Simulation summary

Compound & Space group & Functional & Result \\
\hline
Li$_2$CSe$_3$ & #193 & GGA-PBE & formation energy per atom -0.3 eV/atom \\
AuCu3-type YIn$_3$ & #221 & GGA-PBEsol & compression modulus 63 GPa \\